Calculated properties

With HSE12s, we obtain for GaCu3Y2Ge4 (P-4m2) a near-Fermi-level density of states (DOS, window half-width ≈ 0.4 eV) of 0.152 states/eV per atom.
Calculations on neutral Si_V in MoV2Si (P4_2/mmc) (32-atom supercell) with HSE06 (remark: doubtful: the average over energy may be far from the value at the Fermi level itself, and can even change the other way) yield a near-Fermi-level density of states (DOS, window half-width ≈ 0.4 eV) of 0.400 states/eV per atom.
Calculations on Rh_Os in OsRb2CsO4 (I-4m2) (on 1 of 4 sublattice sites) with HSE06 (remark: doubtful: the cells may differ in a second way, such as a distortion that only some of them made, so their differences needn't come from the stated change) yield a near-Fermi-level density of states (DOS, window half-width ≈ 0.4 eV) of 0.009 states/eV per atom.
With N12, we obtain for As_Ni in Ni2ZrSi2 (I4/mmm) (on 1 of 10 sublattice sites) a near-Fermi-level density of states (DOS, window half-width ≈ 0.4 eV) of 0.437 states/eV per atom.